Calculated properties

HSE06 ΔSCF on r2SCAN+rVV10 geometries run on α-cristobalite SiO2(101) surface with 4.9 F atoms per nm², N atom (bonded to 2 C and Hf; one of 3 alike) of intact adsorbed Hf(NEtMe)4, coverage 0.61 per nm² (remark: not checked against measurements) finished: binding-energy offset of the N 1s photoemission line from that of N bonded to one Hf and 2 C in Hf(NMeEt)4 gas = 0.59 eV